crystal  symmetry  method  remark  mean atomic volume [Å³ per atom]
Be₂FeRuSi₂  No. 38  PBEsol  doubtful: it relaxed to a cell whose proportions differ from the given one's by over 8%  10.4
Ca3Rh  Pnma  r²SCAN  -  29.7
Au₂SeSiSrTe₃  No. 1  PBEsol  -  29.2
IO₄Tl  No. 88  HSE06  -  19.6
AgAu₆CuSn₆  No. 146  PET-OMat-S (machine-learned potential)  -  23.7
Cd₄Mg₂Se₅Te  No. 8  PET-OMAD-S (machine-learned potential)  -  28.5
Cd₂Ga₈SSb₈Te  No. 6  PBEsol  -  28.7
PdTi₅  No. 65  r²SCAN  -  16.5